DFT results

At the DFT (LDA) level, neutral Pd on the Ti site in rhombohedral TiMnPd2Sb2 (titanium manganese palladium antimonide) in No. 160 (supercell of 24 atoms) shows a density of states within about 0.4 eV of the Fermi level of 0.411 states/eV per atom, a spin polarisation near the Fermi level of 42.51 %, a net spin moment of the cell of 16.02 μB and a largest spin moment on one atom of 3.799 μB. According to DFT-PBE, monoclinic Co1 Ge1 Ir1 Si1 in No. 4 has a formation energy of -0.34 eV/atom. According to PBE0@PBE, a (100)-oriented tetragonal Al1 B2 N3 surface in No. 119 (8.2 Å thick layer) has a calculated smallest direct gap of 3.649 eV. According to DFT-PBEsol, PtNiGeSi in Pmn21 has a volume of 14.1 Å³/atom. According to DFT-PBE, the (11-20) face of trigonal CdZn2O3 (cadmium zinc oxide) in No. 156 (5.1 Å thick layer) has an electron affinity of 4.57 eV. According to DFT (LDA), Pb substituting for Ga in GaAl3P2As2 in Pm (1 in 4) (remark: doubtful: it includes the strain energy of another functional's geometry) has a substitution energy of 1.67 eV. According to HSE06@PBE, the (010) face of orthorhombic GaAl2N3 (gallium aluminum nitride) in No. 44 (14.1 Å thick layer) has an ionization energy of 6.56 eV. At the MACE-MPA-0+D3(BJ) (machine-learned potential) level, monoclinic N2 O1 Si1 Ti1 in No. 9 (remark: doubtful: it relaxed to a cell whose proportions differ from the given one's by over 8%) shows a bulk modulus of 106 GPa. At the DFT-PBEsol level, N-site O (site 3 of 3) in hexagonal HfNb5N6 (hafnium niobium nitride) in No. 187 (doped with 16.7% oxygen) shows a density of states within about 0.4 eV of the Fermi level of 0.286 states/eV per atom. According to MACE-MPA-0+D3(BJ) (machine-learned potential), a sheet of MoSSe in P-3m1 (3 layers) has a cleavage energy of 0.51 J/m2. At the RPBE level, chalcopyrite BeSnAs2 shows a calculated smallest direct gap of 1.045 eV. According to DFT-PBE, a neutral Mn monovacancy in tetragonal LiMnNbO4 (lithium manganese niobium oxide) in No. 95 (supercell of 28 atoms) has a net spin moment of the cell of 13 μB and a largest spin moment on one atom of 4.334 μB. At the rev-vdW-DF2 level, Se-site Sb (site 5 of 7) in monoclinic Al8 S1 Se7 in No. 6 (substituted fraction x = 1/14) shows a calculated widest gap near the Fermi level of 0.814 eV and a calculated gap between filled and empty levels of 0.000 eV. According to PBEsol+D3(BJ), tetragonal Al4 As1 P1 Sb2 in No. 111 has a mean electron effective mass of 0.13 m_e. At the DFT-PBE level, Zr3Si3N8 in R3 (remark: doubtful: it includes the strain energy of another functional's geometry) shows a formation energy of -1.05 eV/atom. According to GW (G₀W₀@PBE), tetragonal Al1 B1 N2 in No. 115 has a calculated band gap of 4.56 eV.